Within RPA@r²SCAN, Pt2CuIn (space group Fm-3m) is found to have a relative energy vs. the I4/mmm polymorph of 73.12 meV/atom.